Within HSE06, AgZnGaS3 (space group I-42d) is found to have a computed min. direct gap of 2.38 eV.
The (3 1 0) surface plane of petzite AuAg₃Te₂ was studied in r²SCAN (remark: perhaps lowered by a distortion), where its surface formation energy equals 0.35 J m⁻².